DFT results

Formula  System  Functional  Remark  Result
α-quartz SiO2(0001) surface with 9.7 geminal OH groups per nm²  etch step (*O)2SiF2 + HCl(g) + NH3(g) → (*O)SiClF2 + *OH + NH3(g) (HCl breaking the Si-O back bond, with NH3 as the proton's relay), 1.44 nm² slab model  rev-vdW-DF2//r2SCAN+rVV10  r2SCAN+rVV10 missed its lab check on barriers; a higher saddle may lie on the way; a proton is already shared or passed in the adsorbed state; the saddle covers only a later part of the step  activation barrier (from the adsorbed state) 1.80 eV
clean Ge(111)-2×2 adatom surface  reaction Ga(CH3)3(g) → Ga(CH3)2* + CH3* (dissociative adsorption; Ga(CH3)2 goes to the Ge rest atom and CH3 to the Ge adatom) at an adatom and the nearest rest atom (bare Ge and bare Ge), lateral cell area of 1.66 nm²  rev-vdW-DF2//r2SCAN+rVV10  r2SCAN+rVV10 missed its lab check on barriers  activation barrier (from the adsorbed state) 0.39 eV; transition-state energy (relative to the separated reactants) -0.29 eV; reverse barrier 0.80 eV; overall barrier (largest rise from any state to a later one) 0.39 eV